First-principles data

Si diffusion along the W Σ13(510)[001] symmetric tilt GB (bcc); r2SCAN (remark: this method missed its lab check); segregation energy relative to the most stable site in bulk W (negative = favourable) -2.09 eV